Computed values

We ran LAK on r2SCAN geometries on a Zn atom (bonded to 4 O at 1.88 to 2.02 Å) in InGaZnO<sub>4</sub> with an amorphous structure (defect-free, quenched sample 3) (remark: such values missed their lab check; a learned potential made the glass) and found that its quadrupole coupling C_Q of ⁶⁷Zn is 18.7 MHz.